First-principles data

compound	method	valence band offset of Zn0.25Mg0.75S0.75Se0.25 with respect to Ge [eV]	theoretical bandgap of Zn0.25Mg0.75S0.75Se0.25 [eV]	theoretical bandgap of Ge [eV]
interface of Zn0.25Mg0.75S0.75Se0.25 with Ge (substrate: GaAs(110))	HSE06+SOC	-2.677	3.695	0.711